First-principles data

Compound & System & Functional & Mean in-plane stress (positive if tensile) [GPa] \\
\hline
wurtzite AlN with Si on 6.25% of the cation sites and compensating vacancies on 2.08% of the cation sites & (0001) film at +1% biaxial strain, one quasi-random Al44Si3N48 cell & r²SCAN+rVV10 & 4.5 \\